Calculated properties

Calculations on a Zn atom (with a share of the trapped electrons; neighbours O at 2.00, 2.01 and 2.04 Å; nearest metal Ga at 2.36 Å; 4.55 Å from the defect) at interstitial H (charge -1; as a hydroxyl; nearest metals Ga at 2.3 Å, Ga at 2.5 Å, Ga at 2.6 Å, Zn at 3.1 Å and Zn at 3.1 Å) in amorphous GaZnO_x (Ga/Zn = 1/2) with HSE06 ΔSCF on r2SCAN geometries (remark: not checked against measurements; a learned potential made the glass; metals trap two of the electrons, and in HSE06 such forms are almost never as stable as charge +1; without the cell's charged background, about 0.2 eV higher per unit of positive charge) yield a Zn 2p chemical shift in binding energy, referenced to the average of all Zn sites in the defect-free film of -0.49 eV.
With r2SCAN ΔSCF, we obtain for a Zn atom (neighbours O at 1.92, 2.00 and 2.08 Å; H at 1.69 Å; nearest metal Ga at 2.99 Å; 1.69 Å from the defect) at an O vacancy holding two H (charge 0; as two H on metals; the missing O was bonded to 1 Ga and 2 Zn; nearest metals Zn at 1.5 Å, Zn at 2.7 Å, Zn at 2.8 Å, Zn at 3.5 Å and Ga at 3.5 Å) in InGaZnO4 (amorphous) (remark: not checked against measurements; a learned potential made the glass; the structure isn't a minimum in HSE06; includes a lasting rearrangement of the glass) a Zn 2p chemical shift in binding energy, referenced to the average of all Zn sites in the defect-free film of 0.13 eV.
With r2SCAN ΔSCF, we obtain for a Zn atom (with a share of the trapped electrons; neighbours O at 2.00, 2.00 and 2.02 Å; nearest metal In at 2.85 Å; 1.43 Å from the defect) at an O vacancy (charge 0; the missing O was bonded to 2 In, 1 Ga and 1 Zn; nearest metals Zn at 1.4 Å, In at 2.3 Å, In at 2.4 Å, Ga at 2.4 Å and Zn at 3.5 Å) in amorphous In-Ga-Zn oxide (In:Ga:Zn = 2:1:1) (remark: not checked against measurements; a learned potential made the glass; it may ionize in a larger cell) a Zn 2p chemical shift in binding energy, referenced to the average of all Zn sites in the defect-free film of -0.11 eV.
Calculations on a Zn atom (with a share of the trapped electrons; neighbours O at 1.98, 2.04 and 2.07 Å; nearest metal Zn at 2.60 Å; 1.79 Å from the defect) at an O vacancy (charge 0; the missing O was bonded to 1 In and 3 Zn; nearest metals Zn at 1.8 Å, Zn at 1.8 Å, Zn at 1.8 Å, In at 2.2 Å and Zn at 3.1 Å) in amorphous InZnO_x (In/Zn = 1/3) with r2SCAN ΔSCF (remark: not checked against measurements; a learned potential made the glass; includes a lasting rearrangement of the glass) yield a Zn 2p chemical shift in binding energy, referenced to the average of all Zn sites in the defect-free film of 0.16 eV.
Calculations on a Zn atom (neighbours O at 1.90, 1.96, 1.99 and 2.13 Å; nearest metal Ga at 2.72 Å; 2.5 Å from the defect) at interstitial H (charge +1; as a hydroxyl; nearest metals In at 2.5 Å, Zn at 2.5 Å, In at 2.7 Å, In at 2.7 Å and Zn at 2.7 Å) in amorphous In-Ga-Zn-O (In:Ga:Zn = 1:1:2) with r2SCAN ΔSCF (remark: not checked against measurements; a learned potential made the glass; without the cell's charged background, about 0.2 eV higher per unit of positive charge) yield a Zn 2p chemical shift in binding energy, referenced to the average of all Zn sites in the defect-free film of 0.43 eV.
Calculations on N on O's site next to S on O's site in wurtzite ZnO (P63mc) (charge -1, atom: Zn with 1 N at 1.90 Å, 2 O at 2.00 to 2.01 Å and 1 S at 2.27 Å, 1.9 Å from the defect) with HSE06 ΔSCF on r2SCAN geometries (remark: such values missed their lab check, which had only other elements) yield a Zn 2p core-electron binding energy shift (ΔCEBE) relative to the pristine lattice of -0.95 eV.
Calculations on a Zn atom (bonded to 4 O at 1.95 to 2.06 Å; 3.2 Å from the defect's centre; 1.8 Å into the amorphous InGaZn4O7 from the interface) at an O vacancy with added 2 H (charge +4; 1.2 Å into the amorphous InGaZn4O7 from the interface) in a stack of amorphous HfO2 film on amorphous InGaZn4O7 with PBEsol ΔSCF on HSE06 geometries (remark: atoms' shifts narrowly missed their lab check; one small model of the interface; includes a wider rearrangement of the stack; the passivant doesn't stay bonded at the defect) yield a Zn 2p chemical shift from the average binding energy in the bulk-like region of the amorphous InGaZn4O7 in the absence of the defect of 0.33 eV, a ΔE_init(Zn 2p) relative to the mean binding energy inside defect-free a-InGaZn4O7 of 0.45 eV and a final-state contribution to the Zn 2p core-level shift relative to the mean line inside defect-free amorphous InGaZn4O7 of -0.12 eV.
With HSE06 ΔSCF on r2SCAN geometries, we obtain for a Zn atom (neighbours O at 1.97, 2.11, 2.21 and 2.41 Å; H at 1.62 Å; nearest metal Zn at 2.70 Å; 1.62 Å from the defect) at interstitial H (charge -1; as H on metal; nearest metals Zn at 1.6 Å, In at 2.1 Å, Zn at 2.6 Å, Zn at 3.2 Å and Zn at 3.2 Å) in amorphous In-Zn oxide (In:Zn = 1:5) (remark: not checked against measurements; a learned potential made the glass; usually not the lowest form at this charge; without the cell's charged background, about 0.2 eV higher per unit of positive charge) a Zn 2p chemical shift in binding energy, referenced to the average of all Zn sites in the defect-free film of 0.64 eV.
Calculations on a Zn atom (neighbours O at 1.92, 1.96 and 2.00 Å; H at 1.69 Å; nearest metal Zn at 3.01 Å; 1.69 Å from the defect) at interstitial H (charge -1; as H on metal; nearest metals Zn at 1.7 Å, Zn at 1.8 Å, In at 2.2 Å, Zn at 3.3 Å and Zn at 3.3 Å) in amorphous InZnO_x (In/Zn = 1/1) with r2SCAN ΔSCF (remark: not checked against measurements; a learned potential made the glass; usually not the lowest form at this charge; includes a lasting rearrangement of the glass; without the cell's charged background, about 0.2 eV higher per unit of positive charge) yield a Zn 2p chemical shift in binding energy, referenced to the average of all Zn sites in the defect-free film of 0.13 eV.
Calculations on a Zn atom (neighbours O at 1.84, 1.91 and 1.95 Å; nearest metal Zn at 2.90 Å; 2.45 Å from the defect) at an O vacancy (charge +2; the missing O was bonded to 1 In, 1 Ga and 1 Zn; nearest metals Ga at 2.3 Å, Zn at 2.4 Å, In at 2.5 Å, Ga at 2.7 Å and Zn at 3.2 Å) in amorphous In-Ga-Zn-O (In:Ga:Zn = 1:3:6) with HSE06 ΔSCF on r2SCAN geometries (remark: not checked against measurements; a learned potential made the glass; without the cell's charged background, about 0.2 eV higher per unit of positive charge) yield a Zn 2p chemical shift in binding energy, referenced to the average of all Zn sites in the defect-free film of 0.75 eV.
With LAK ΔSCF on r2SCAN geometries, we obtain for a Zn atom (with a share of the trapped electrons; neighbours O at 1.89, 2.01 and 2.03 Å; nearest metal In at 2.64 Å; 3.81 Å from the defect) at interstitial H (charge -1; as a hydroxyl; nearest metals Ga at 2.4 Å, Ga at 2.5 Å, In at 2.6 Å, Zn at 3.0 Å and In at 3.1 Å) in amorphous In-Ga-Zn oxide (In:Ga:Zn = 5:1:3) (remark: not checked against measurements; a learned potential made the glass; it may ionize in a larger cell; metals trap two of the electrons, and in HSE06 such forms are almost never as stable as charge +1; includes a lasting rearrangement of the glass; without the cell's charged background, about 0.2 eV higher per unit of positive charge) a Zn 2p chemical shift in binding energy, referenced to the average of all Zn sites in the defect-free film of -0.17 eV.
With LAK ΔSCF on r2SCAN geometries, we obtain for a Zn atom (neighbours O at 1.92, 1.96, 1.97 and 2.08 Å; nearest metal In at 2.89 Å; 2.33 Å from the defect) at interstitial H (charge +1; as a hydroxyl; nearest metals Zn at 2.3 Å, Zn at 2.4 Å, Zn at 2.5 Å, Zn at 2.6 Å and In at 2.7 Å) in amorphous In-Ga-Zn-O (In:Ga:Zn = 1:1:4) (remark: not checked against measurements; a learned potential made the glass; without the cell's charged background, about 0.2 eV higher per unit of positive charge) a Zn 2p chemical shift in binding energy, referenced to the average of all Zn sites in the defect-free film of 0.17 eV.